Computed values

* freestanding (101)-oriented nonpolar Pbcn Hf0.5Zr0.5O2 thin film with a thickness of 8 cation layers, indexed on a 4.9 × 5.7 × 5.2 Å cell, Hf and Zr in alternate planes, with 2 H2O taken up on each face per 41 Å² cell: PBEsol on r2SCAN+rVV10 geometries (remark: not checked against measurements) energy of the parent bulk crystal relative to the bulk monoclinic (P21/c) phase 146.2 meV per cation